DFT results

## O-deficient, Sc-doped monoclinic HfO2 (P21/c), 6.25% of cation sites holding Sc and 1.56% of O sites empty for charge neutrality, clamped to the polar phase's (001) plane at -2% biaxial strain, in its own lowest orientation, one quasi-random Hf30Sc2O63 cell
r2SCAN+rVV10 results
average dynamical charge of Sc, Born (transverse): 3.89 e
average dynamical charge of Hf, Born (transverse): 5.12 e
average dynamical charge of O, Born (transverse): -2.56 e

## TaBr5(ads) → TaBr4(ads) + Br(ads) on ε-TaN(10-11) (N termination)
harmonic transition-state theory on RPBE//rev-vdW-DF2 results
remark: it probably has a faster way to split; a reactant or product has no intact minimum
log10 of the backward rate constant in site⁻¹ s⁻¹ at 300 °C and unit coverages: -4.7

## polar orthorhombic (Pca21) Hf0.5Zr0.5O2 with Ca on 6.25% of the cation sites and W on 6.25% of the cation sites, stress-free, one quasi-random Hf14Zr14Ca2W2O64 cell, lowest unconstrained path found for polarization reversal in 32 formula units
r2SCAN+rVV10 results
remark: not checked against measurements
transition-state energy for polarization switching, relative to the initial polar state: 24.4 meV per formula unit

## electron-induced cleavage of a free ZrCl(NH2) molecule into neutral ZrCl, the NH2⁺ fragment ion and 2 outgoing electrons
CCSD(T)//ωB97X-D3(BJ) results
remark: not checked against measurements; a ground state's spin is unsure
thermochemical onset at 0 K: 15.71 eV

## bare Mo(110) vs. a-SiO2 (4.1 OH/nm²), initial uptake of Mo(CO)6 with no inhibitor, precursor at 10 Pa
transition-state theory on rev-vdW-DF2//r2SCAN+rVV10 (no better than guessing on published processes) results
remark: this method missed its lab check on sticking probabilities; first steps on ideal surfaces, not a film's selectivity; one patch of a glass that a learned potential made; the slab has a lower form; this approach missed its lab check on selectivity; uptake on Mo(110) may be too high
log10(R_Mo(110)/R_SiO2) for uptake at 150 °C: 11.6
log10(R_Mo(110)/R_SiO2) for uptake at 250 °C: 10.3
log10(R_Mo(110)/R_SiO2) for uptake at 350 °C: 9.3

## α-PbO2-type TiO2 with 1 Al for Ti and 1 V for Ti in 16 formula units, lowest arrangement found, stress-free, space group C2
HSE06 on r2SCAN+rVV10 geometries results
remark: not checked against measurements; the α-PbO2-type cell's phonons weren't tested
calculated E_g: 3.6 eV

## hydroxylated monoclinic HfO2(-111) surface (2.3 terminal OH/nm², 2.3 bridging OH/nm²), surface Hf atom (bonded to 6 O, and to N of the adsorbate; 1.8 Å below the adsorbate-free surface's top heavy atom; one of 2 alike) beside the adsorbed product of the step O-H* + Zr(NMe2)4 → O-Zr(NMe2)3* + HNMe2, coverage 0.76 per nm²
HSE06 ΔSCF on r2SCAN+rVV10 geometries results
remark: its lab check passed, but had no case like this; its calibration, in a metal, may not carry over; the product may have lower forms; less sure for a transition metal in a compound
Hf 4f7/2 XPS peak position on a binding-energy scale zeroed at the adsorbate-free surface's vacuum level and calibrated with one measured line: 21.29 eV

## bare tungsten(110), reaction MoOF4 → MoF4* + O* at a full inhibitor layer of butanethiol (bound by BuSH → C4H9* + S* + ½ H2; 2.7 per nm²), 1.48 nm² cell, gas at 10 Pa
transition-state theory on r2SCAN+rVV10 results
remark: not checked against measurements; an unconfirmed saddle; the inhibitors move aside, over an unknown barrier; with estimated vibrations
Arrhenius activation energy E_a with the adsorbed state as initial state, T = 400 °C: 0.73 eV
base-10 logarithm of the Arrhenius A factor for reaction from the adsorbed precursor state in s⁻¹ at 400 °C: 13.2
log10 of the rate constant from the adsorbed state in s⁻¹ at 400 °C: 7.8
log10 of the backward rate constant (s⁻¹) at 400 °C: 9.5
lg(r_f / s⁻¹) per site, reverse reaction excluded, T = 400 °C: 4.2

## α-cristobalite SiO2(101) with 4.9 single silanols per nm², band of the symmetric C-H stretch of CH3 bonded to N (4 modes per cell) at the reacting site after the step O-H* + SiMe2(NMe2)2 → O-SiMe(NMe2)2* + CH4, 1.6 nm² cell
r2SCAN+rVV10 results
remark: the product may have lower forms
mean internuclear distance r of the bonds taking part in the stretch: 1.099 Å
longitudinal Cartesian force constant between the bonded atoms: 28.1 eV/Å²

## amorphous InZnO_x (In/Zn = 1/1), In atom (neighbours O at 2.10, 2.16, 2.17, 2.18, 2.28 and 2.32 Å; nearest metal Zn at 3.10 Å; 3.83 Å from the defect) at interstitial H (charge +1; as a hydroxyl; nearest metals In at 2.5 Å, In at 2.6 Å, In at 2.9 Å, In at 3.2 Å and Zn at 3.2 Å)
r²SCAN results
remark: such values missed their lab check, which had only other elements; a learned potential made the glass; includes a lasting rearrangement of the glass
quadrupole coupling constant C_Q of ¹¹⁵In: 55 MHz
EFG tensor asymmetry: 0.34

## NbAs (I41md), free-standing 0.81 nm diameter [100] nanowire, 10 atoms per repeat, as Nb5As5, 300 K, current along the wire
PBEsol + non-self-consistent spin-orbit coupling on rescaled r2SCAN geometries results
remark: not checked against measurements; very sensitive to the Fermi level
ballistic conductance: 2.22 G₀
ballistic conductance per unit cross-sectional area: 0.343 ×10¹⁵ S/m²
Sharvin conductance per unit area relative to the bulk value: 7.38
conductivity relative to bulk at the same constant relaxation time: 8.60

## GaN, zinc atom occupying a gallium lattice site (Zn_{Ga}), charge -1, no free-carrier scattering, 1e20 defects/cm³
PBEsol (partly with r2SCAN force constants) + T-matrix and Boltzmann transport results
remark: the same calculation in r2SCAN missed its lab check on dopants that give free carriers; the defect's scattering is probably a little low
avg. phonon-defect scattering rate (ΔIFC only, f = 1 THz): 0.014 ns⁻¹
avg. phonon-defect scattering rate (ΔIFC only, f = 1.5 THz): 0.069 ns⁻¹
avg. phonon-defect scattering rate (ΔIFC only, f = 2 THz): 0.23 ns⁻¹
avg. phonon-defect scattering rate (ΔIFC only, f = 3 THz): 1.7 ns⁻¹
avg. phonon-defect scattering rate (ΔIFC only, f = 4 THz): 20 ns⁻¹
avg. phonon-defect scattering rate (ΔIFC only, f = 6 THz): 27 ns⁻¹

## the gas-phase reaction Al(OEt)3 + H2O → Al(OH)(OEt)2 + EtOH
transition-state theory on ωB97M-V//PBE0-D3(BJ) results
remark: not checked against measurements; the saddle lies below the separated products; the reactants first form a complex; the barrier from the reactants' complex may be much higher
log10 of the pseudo-first-order rate coefficient (s⁻¹) at 400 °C under 100 Pa of the co-reactant: 6.6

## reaction Ir(EtCp)(chd)* + O* → Ir(cyclo[C(CHCH3)CHCHCHCH])(chd)* + OH* on Ir(111), chd: 1,3-cyclohexadiene
harmonic transition-state theory on r2SCAN+rVV10//rev-vdW-DF2 results
remark: the same calculation in rev-vdW-DF2 missed its lab check on barriers
log10 of the forward rate constant in s⁻¹ at 200 °C, per site at unit coverages: -1.5
log10 of the forward rate constant in s⁻¹ at 300 °C, per site at unit coverages: 1.3
log10 of the forward rate constant in s⁻¹ at 400 °C, per site at unit coverages: 3.3
log10 of the backward rate constant in site⁻¹ s⁻¹ at 300 °C and unit coverages: -24.0

## fifth transition state in the aqueous cleavage of the Si-N bond of SiF3-NH2 (a cluster model of silicon nitride) by OH⁻, 3 further explicit waters, etchant at 1 mol/L, associative path; at this point: Si-N breaks
B3LYP-D4/C-PCM results
silicon–nitrogen separation along the bond to the leaving group: 2.900 Å
imaginary frequency magnitude: 59 cm⁻¹

## the gas-phase reaction Ru(PF3)5 → Ru(PF3)4 + PF3
PBE0-D3(BJ) results
remark: the same calculation in ωB97M-V missed its lab check
ΔH_rxn at 298 K: 185.3 kJ/mol
entropy of reaction at 298 K and 1 bar: 185 J/(mol K)

## gaseous Mo(allyl)3, name: tris(allyl)molybdenum
ωB97X-D3(BJ) results
Hirshfeld charge of the molybdenum atom: 0.52 e
least positive Hirshfeld charge on one allyl ligand: -0.21 e
most positive Hirshfeld charge on one allyl ligand: -0.12 e
spin population (Hirshfeld) of the molybdenum atom: 0.81
lowest Hirshfeld spin population on one allyl ligand: 0.04
highest Hirshfeld spin population on one allyl ligand: 0.1

## rearranged form of fluorinated β-Ga2O3(010), with terminal F and bridging F, after replacing 2.2 O per nm² by 2 F each, 1.37 nm² cell
r2SCAN+rVV10 results
remark: a rebuilt layer, which a real surface needn't reach
E_HOMO of the slab's top half (vs. vacuum level): -9.75 eV
lowest empty level of the top half of the slab, measured from vacuum: -5.54 eV

## HfO2:Mg (Pca2₁, 3.12% cation-site substitution, 1.56% of O sites vacant for charge balance), (001) film at +2% biaxial strain, one quasi-random Hf31MgO63 cell, single domain, axis 1 the long one and 3 along the polarization as counted from fluorite
PBEsol results
remark: not checked against measurements
d33,f along the film normal: -5.45 pm/V

## TiN(111) with a mixed O/OH termination (O:OH = 2:1) filling all sites of the next N layer, C atom (in C2H8N, which has no bond to the surface; bonded to 3 H and N; one of 2 alike) of reacted HNMe2 (turned into C2H8N (with H from the slab, with no bond to the surface)), coverage 1.08 per nm²
PBEsol ΔSCF on r2SCAN+rVV10 geometries results
remark: its lab check passed, but had no case like this; an idealized termination; other products may be lower; the hole is probably overscreened in this small cell; a charge-transfer final state, so the main line may lie higher
binding energy E_b of the carbon 1s level with respect to the Fermi energy after calibration to one experimental line: 287.65 eV

## the reaction O3* → O2* + O* on Rh(111) precovered with 9.9 O per nm², 1.01 nm² cell
r2SCAN+rVV10//rev-vdW-DF2 results
remark: the same calculation in rev-vdW-DF2 missed its lab check on clean surfaces' barriers; the layer rearranges into a higher form than its reference, and a lower one may exist; the saddle has no imaginary mode on a rigid slab; the search may have missed a lower arrangement of the layer; the slab's lower magnetic state isn't used
reverse barrier height, E_b,rev, from products at infinite separation on the surface: 1.98 eV

## wurtzite AlN with Ca on 16.7% of the cation sites and Hf on 16.7% of the cation sites, (0001) film at -2% biaxial strain, one quasi-random Al32Ca8Hf8N48 cell, single domain
r²SCAN results
remark: not checked against measurements
stress-form piezoelectric constant (e33): 1.21 C m⁻²
stress-form piezoelectric constant (e31): -0.83 C m⁻²
stress-form piezoelectric constant (e15): -0.47 C m⁻²
effective piezoelectric stress coefficient e31,f of a clamped film: -1.37 C m⁻²

## bare ruthenium(0001), reaction RuCpEt(CO)2 → Ru(C5H5)Et(CO)* + CO* (RuCpEt(CO)2 = dicarbonyl(cyclopentadienyl)(ethyl)ruthenium), 1.01 nm² cell
rev-vdW-DF2//r2SCAN+rVV10 results
remark: not checked against measurements
energy change from isolated reactants to adsorbed products, surface annealed: -3.34 eV

## tetragonal (P42/nmc) Hf0.5Zr0.5O2 with Y on 9.38% of the cation sites and P on 9.38% of the cation sites, stress-free, one quasi-random Hf13Zr13Y3P3O64 cell
r2SCAN+rVV10 results
remark: not checked against measurements; the tetragonal cell is distorted, and is tetragonal only on average
shortest pseudocubic lattice parameter: 5.080 Å
length of the middle pseudocubic axis: 5.126 Å
maximum pseudocubic lattice parameter: 5.185 Å